Task: estimate the DFT-r2SCAN result for Hf2NiAl3 (R-3m).
Answer: ΔE_f -0.59 eV/atom

Task: estimate the DFT-r2SCAN result for ThIr2Si2 (P4/nmm).
Answer: average volume per atom 17.3 Å3/atom

Q: What does DFT-r2SCAN give for La6WO12 (R-3)?
A: The energy of the self-trapped hole level above the valence band maximum is 2.01 eV and the energy gain upon hole self-trapping is 0.687 eV.

Task: estimate the r²SCAN+rVV10 result for Hf2N2S (P-3m1).
Answer: magnetic moment per atom 0.00 μ_B/atom